Simulation summary

Task: estimate the PET-OMat-S (machine-learned potential) result for YbCu2 (space group Fd-3m).
Answer: longitudinal wave velocity of the polycrystalline aggregate 3.700 km/s, polycrystalline transverse sound velocity 1.791 km/s and Debye temperature (elastic) 236.2 K

Q: What does PET-OMat-S (machine-learned potential) give for Mo15Ru (space group Pm-3m)?
A: The longitudinal wave velocity of the polycrystalline aggregate is 6.178 km/s, the polycrystalline transverse sound velocity is 3.243 km/s and the Debye temperature (elastic) is 431.4 K.

Q: What does r2SCAN meta-GGA give for Co2GaNi (space group P4/mmm) (at the lattice parameters of Pt2NiGa)?
A: The longitudinal wave velocity of the polycrystalline aggregate is 4.045 km/s, the polycrystalline transverse sound velocity is 2.385 km/s and the Debye temperature (elastic) is 328.3 K.

Q: What does PET-OMAD-S (machine-learned potential) give for MoIrCu4 (space group F-43m)?
A: The longitudinal wave velocity of the polycrystalline aggregate is 5.238 km/s, the polycrystalline transverse sound velocity is 2.650 km/s and the Debye temperature (elastic) is 384.5 K.

Q: What does DFT (PBEsol) give for RhSbTa5V (space group Pmm2)?
A: The longitudinal wave velocity of the polycrystalline aggregate is 4.658 km/s, the polycrystalline transverse sound velocity is 2.316 km/s and the Debye temperature (elastic) is 301.6 K.

Task: estimate the PET-OMat-S (machine-learned potential) result for O6Sr2UZn (space group Fm-3m).
Answer: longitudinal wave velocity of the polycrystalline aggregate 5.097 km/s, polycrystalline transverse sound velocity 2.539 km/s and Debye temperature (elastic) 348.4 K

Task: estimate the r2SCAN meta-GGA result for Hf2VRu (space group P4/mmm) (remark: not the ground state).
Answer: longitudinal wave velocity of the polycrystalline aggregate 4.721 km/s, polycrystalline transverse sound velocity 2.619 km/s and Debye temperature (elastic) 333.9 K

Q: What does DFT (PBEsol) give for CrFeMn2 (space group Fm-3m) (remark: doubtful: the cell is unstable against strain in DFT)?
A: The longitudinal wave velocity of the polycrystalline aggregate is 6.704 km/s, the polycrystalline transverse sound velocity is 3.608 km/s and the Debye temperature (elastic) is 542.3 K.